{"compound": "cubic SrSnO3", "space_group": "Pm-3m, no. 221", "method": "AM05", "calculated band gap [eV]": 1.3, "experiment": "SrSnO3 (Pnma): band gap 4.0 eV (approximate value)"}